DFT results

According to r2SCAN+rVV10, (NH4)2C8O4F4 (C2/m) has a shear modulus of elasticity of 9.9 GPa, an elastic modulus (E) of 27.0 GPa, a ν of 0.36, a crystal density of 1.98 g/cm³, a K of 25.2 GPa and a universal elastic anisotropy (A_U) of 9.3.

According to r2SCAN meta-GGA, Ca3GeS4 (Pmm2) has a ΔE(VB1–VB2) of 1.81 eV.

According to r2SCAN meta-GGA, SbAs3 (Pmmn) has a mean Sb Bader volume of 26.3 Å³ and a mean As Bader volume of 23.8 Å³.

At the r2SCAN meta-GGA level, Sr2Ni4ZnAs3 (P-4m2) shows a DOS at the Fermi level of 0.55 per eV per atom.

According to r2SCAN meta-GGA, YMg3Zn (P21/m) has an elastic constant C11 of 85.2 GPa, an elastic constant C12 of 43.6 GPa, an elastic constant C13 of 19.5 GPa, an elastic constant C22 of 51.4 GPa, an elastic constant C23 of 44.3 GPa and an elastic constant C33 of 84.4 GPa.

According to r2SCAN meta-GGA, BeYCsF6 (P21/m) has a hole effective mass at 2 degrees from the crystallographic a direction of 7.6 m_e, a m_h* (∥ b) of 24 m_e and a valence-band hole effective mass at an angle of 2° to the reciprocal axis c* of 38 m_e.

According to r2SCAN meta-GGA, ZnPtCe (Pnma) has a cell volume per atom of 20.6 Å^3/atom.

According to r2SCAN+U, Be2MnF6 (C2/c) has an average spin moment per Mn atom including induced moments of 5 μ_B.

According to r2SCAN meta-GGA, Sc6SbS4 (Cmcm) has a DOS at the Fermi level of 0.65 per eV per atom.

At the r2SCAN meta-GGA level, Al9Ni3Mg2 (C2/c) shows a shear modulus of elasticity of 52.6 GPa, an elastic modulus (E) of 136 GPa, a ν of 0.29, a crystal density of 3.72 g/cm³, a K of 107 GPa and a universal elastic anisotropy (A_U) of 0.52.

According to r2SCAN+rVV10, HoTbRb2Te4 (P2/m) has an average partial charge on rubidium by Bader partitioning of 0.77 e, an average partial charge on terbium by Bader partitioning of 1.79 e, an average partial charge on holmium by Bader partitioning of 1.81 e and an average partial charge on tellurium by Bader partitioning of -1.29 e.

At the r2SCAN+rVV10 level, C8H16CuF6N4O4V (P2/c) shows a density of states effective mass for electrons of 29 m_e, a conduction band effective density of states N_c at 300 K of 4e+21 per cm³, a gap to the next-higher conduction band in the same spin channel of 0.00 eV, a hole DOS mass m_dh of 19 m_e, an effective DOS N_v (T = 300 K) of 2.1e+21 per cm³ and an energy offset ΔE to the next same-spin valence band of 0.75 eV.